At the PBEsol level, GeO12Si4Sn in C2 shows an energy of mixing from GeSi2O6 and SnSi2O6 in the C2 structure of 3.836 meV/atom.